{"compound": "amorphous 4:1:1 indium-gallium-zinc oxide", "system": "In atom (bonded to 6 O; 3.68 Å from the defect) at interstitial H (charge -1; as a hydroxyl; nearest metals In at 2.6 Å, In at 2.7 Å, In at 2.7 Å, In at 3.0 Å and In at 3.1 Å)", "method": "LAK on r2SCAN geometries", "remark": "such values missed their lab check, which had only other elements; a learned potential made the glass; it may ionize in a larger cell; metals trap two of the electrons, and in HSE06 such forms are almost never as stable as charge +1", "indium-115 quadrupolar coupling C_Q [MHz]": -74}
{"compound": "amorphous In-Zn oxide (In:Zn = 5:1)", "system": "In atom (neighbours O at 2.08, 2.23, 2.24, 2.28 and 2.38 Å; H at 1.76 Å; nearest metal In at 3.06 Å; 1.76 Å from the defect) at interstitial H (charge -1; as H on metal; nearest metals In at 1.8 Å, In at 1.9 Å, In at 2.1 Å, Zn at 3.1 Å and In at 3.4 Å)", "method": "r²SCAN", "remark": "such values missed their lab check, which had only other elements; a learned potential made the glass; the structure isn't a minimum in HSE06; usually not the lowest form at this charge", "indium-115 quadrupolar coupling C_Q [MHz]": -329, "EFG tensor asymmetry": 0.27}
{"compound": "amorphous In-Zn oxide (In:Zn = 2:1)", "system": "In atom (bonded to 6 O at 2.15 to 2.30 Å), defect-free, quenched sample 5", "method": "LAK on r2SCAN geometries", "remark": "such values missed their lab check, which had only other elements; a learned potential made the glass", "indium-115 quadrupolar coupling C_Q [MHz]": 90}
{"compound": "amorphous In-Ga oxide (In:Ga = 3:1)", "system": "In atom (bonded to 7 O; to 6 O without the defect; 2.42 Å from the defect) at interstitial H (charge -1; as a hydroxyl; nearest metals In at 2.4 Å, Ga at 2.6 Å, In at 2.6 Å, In at 2.7 Å and In at 2.8 Å)", "method": "r²SCAN", "remark": "such values missed their lab check, which had only other elements; a learned potential made the glass; it may ionize in a larger cell; metals trap two of the electrons, and in HSE06 such forms are almost never as stable as charge +1", "indium-115 quadrupolar coupling C_Q [MHz]": 104, "EFG tensor asymmetry": 0.38}
{"compound": "amorphous In-Ga-O with In:Ga = 2:1", "system": "In atom (bonded to 6 O; 2.78 Å from the defect) at interstitial H (charge +1; as a hydroxyl; nearest metals Ga at 2.4 Å, Ga at 2.4 Å, Ga at 2.4 Å, In at 2.8 Å and In at 2.9 Å)", "method": "r²SCAN", "remark": "such values missed their lab check, which had only other elements; a learned potential made the glass", "indium-115 quadrupolar coupling C_Q [MHz]": -176, "EFG tensor asymmetry": 0.29}